Calculated properties

At the PBEsol level, MgZnO2 [P3m1] (P3m1 order with 33% unlike pairs) shows a ΔEf of -2.08 eV per atom. At the rSCAN level, MnFe3 [P2/m] (remark: doubtful) shows a ΔEf of 0.10 eV per atom. At the PBEsol level, CuBiTe2 [R-3m] shows a ΔEf of -0.06 eV per atom. Measurements on CuBiTe2 (phase not stated) find a formation enthalpy of -61.3 kJ/mol, or -0.159 eV/atom (298 K, EMF). According to PET-MAD-S 1.6+D3(BJ) (machine-learned potential), In4SbAs3 [P-43m] has a ΔEf of -0.31 eV per atom. According to PET-OMat-S (machine-learned potential), AuZnGa4 [Pmn21] has a ΔEf of -0.07 eV per atom. At the SCAN level, HfTi3N4 [P-6m2] (remark: doubtful: it includes the strain energy of another functional's geometry) shows a ΔEf of -1.85 eV per atom. At the PET-OMat-S (machine-learned potential) level, Nb2V3Mo3 [Pmm2] shows a ΔEf of -0.04 eV per atom. At the PBEsol level, Rh3Pb2S2 [R-3m] shows a ΔEf of -0.41 eV per atom.